When a surface Hf atom (bonded to 6 O, and to O of the adsorbate; 1.1 Å below the adsorbate-free surface's top heavy atom) beside intact adsorbed H2O on hydroxylated monoclinic HfO2(001) surface (7.6 bridging OH/nm²) (at a coverage of 0.95/nm²) is calculated with r2SCAN+rVV10, the shortest bond length Hf-O is 1.98 Å, the longest bond length Hf-O is 2.25 Å and the bond length Hf-O (to the adsorbate) is 2.34 Å.